Calculated properties

formula; symmetry; case; method; remark; result
LaO3Y; #74; -; DFT-PBEsol; -; "Hill shear modulus 58.32 GPa; Hill-averaged Young's modulus 153.1 GPa; Poisson's ratio νH in the Hill approximation 0.313; polycrystalline longitudinal sound velocity 5.949 km s⁻¹; polycrystalline transverse sound velocity 3.104 km s⁻¹"
HSY; #194; +2% (11-20) biaxial strain, out-of-plane dimension fixed; DFT-PBEsol; -; softest optical mode frequency at q = 0 (negative if unstable) 118.9 cm^-1
Ag2Al2OS3; #7; -; MACE-MPA-0 (machine-learned potential); -; heat of formation -1.07 eV per atom
AlCoTi; #107; uniaxial strain ∥ [001]: -0.5%; DFT-r2SCAN; -; cell volume per atom 13.4 A^3/atom
F6MoSb; #148; -; DFT-PBEsol; doubtful: two programs disagree under PBEsol; cell volume per atom 16.7 A^3/atom
ordered AlTlS0.5Se1.5; #156; (0001) plane strained biaxially by -1%; WC; -; cell volume per atom 22.1 A^3/atom
Cr3MoRu2; #166; -; HSE12s; -; bulk modulus 298 GPa
Pd3CuAu2In6; R-3; -; DFT-r2SCAN; -; cell volume per atom 20.8 A^3/atom
ordered W0.5Mo0.5Si1.75Ge0.25; #107; 4.5 GPa; HISS+SOC; -; density of states N(E) averaged over approximately EF ± 0.4 eV 0.055 states/eV per atom
AlB2-type ZrB2; P6/mmm; -; SOGGA; without LO-TO splitting; maximum zone-center phonon frequency (no LO-TO splitting) 802 cm^-1
Al3NiRh2; #123; -; DFT-HSE06; -; density of states N(E) averaged over approximately EF ± 0.4 eV 0.260 states/eV per atom
MgHfZnGa; Pmmm; -; DFT-PBEsol; -; cell volume per atom 17.1 A^3/atom
TiRuTe; F-43m; -; DFT-HSE06; -; computed lowest direct band-gap energy E_dir 1.942 eV
BiHgLaO; #129; -; SCAN+rVV10; -; density of states N(E) averaged over approximately EF ± 0.2 eV 0.120 states/eV per atom
ordered LiIn0.5Ga0.5S2; #82; -; DFT-PBEsol; -; "softest optical mode frequency at q = 0 (negative if unstable) 94.93 cm^-1; direction-averaged optical dielectric constant 5.091; directionally averaged long-wavelength refractive index 2.256; optical birefringence (extraordinary minus ordinary) 0.073"
KLiSe; P4/nmm; -; PET-OMAD-S (machine-learned potential); -; "Hill shear modulus 15.37 GPa; Hill-averaged Young's modulus 38.18 GPa; C11 48.68 GPa; C12 11.34 GPa; C13 16.54 GPa; C33 36.36 GPa"
MgZnTe2; P-4m2; +2.4% uniaxial strain along [001]; DD-r2SCANH; -; computed lowest direct band-gap energy E_dir 2.813 eV
AuCuZr4; #65; -; DFT-PBEsol; -; "density of states N(E) averaged over approximately EF ± 0.2 eV 0.643 states/eV per atom; Hill shear modulus 43.86 GPa; Hill-averaged Young's modulus 117.9 GPa; Poisson's ratio νH in the Hill approximation 0.344; polycrystalline longitudinal sound velocity 4.578 km s⁻¹; polycrystalline transverse sound velocity 2.235 km s⁻¹"
AgCdCuSSe3Sn; #1; -; DFT-HSE06; -; heat of formation -0.48 eV per atom
BaClKSe; #123; -; PET-OMAD-S (machine-learned potential); without LO-TO splitting; maximum zone-center phonon frequency (no LO-TO splitting) 149 cm^-1
RbKSe5; Cm; -; DFT-HSE06; -; computed lowest direct band-gap energy E_dir 1.637 eV
Ba2CdO6Te; #148; (0001) plane strained biaxially by +1.2%; DFT-r2SCAN; -; lattice strain Δd/d0 of the (0001) planes -0.969 %
Br3Cs3CuFr; #38; -; DFT-r2SCAN; -; "highest zone-center phonon frequency of the computed cell 78.10 cm^-1; enthalpy of mixing ΔH_mix from the Cmmm end members Fr4CuBr3 and Cs4CuBr3 -0.075 meV per atom"
Pt5Tl; #65; -; DFT-r2SCAN; -; density of states N(E) averaged over approximately EF ± 0.2 eV 0.928 states/eV per atom
Cl6InScTl2; #146; -; DFT-PBEsol; -; "cell parameter a 7.555 Å; unit-cell edge length c 18.51 Å; ρ_calc 4.253 g cm⁻³; mean nearest-neighbour (NN) spacing 2.669 Å; distance from thallium to the closest atom in its first coordination shell 3.142 Å; first-shell Tl bond distance (max.) 3.228 Å"
GePt3Si2TiZr2; #44; under +0.75% shear between [010] and [001]; vdW-DF-C09; -; computed lowest direct band-gap energy E_dir 1.409 eV
Ag3Al2InY6; #71; -; vdW-DF2; doubtful: it includes the strain energy of another functional's geometry; heat of formation -0.39 eV per atom
Ba2ErO6P; #225; -; sX-LDA; -; magnetic moment per atom 0.30 Bohr magnetons per atom
Pt3SSe5; #146; -; HSE06+D3(BJ); doubtful: it relaxed to a cell whose proportions differ from the given one's by over 8%; heat of formation -0.48 eV per atom
ordered Cd0.25Zn0.75WO4; #3; -; PBE0-1/3+SOC; -; computed lowest direct band-gap energy E_dir 5.989 eV
CuRuZn2; #123; -; DFT-r2SCAN; -; "cell parameter a 3.953 Å; unit-cell edge length c 3.298 Å; ρ_calc 9.516 g cm⁻³; mean nearest-neighbour (NN) spacing 2.574 Å"
Mn3Pt; #221; -; DFT-HSE06; -; magnetic moment per atom 2.94 Bohr magnetons per atom